DFT results

At the r2SCAN+U level, orthorhombic MoPO4 (space group Cmcm, No. 63) shows a density of 4.46 g/cm³ and an energy above competing phases of -93 meV/atom.